Calculated properties

According to r2SCAN+rVV10, MoOCl4 adsorbed on low-cristobalite SiO₂(101) carrying 4.9 single (non-geminal) silanols per nm² (surface cell area 1.63 nm²) (remark: not checked against measurements) has a molecular ΔE_ads (negative for binding) of -0.94 eV.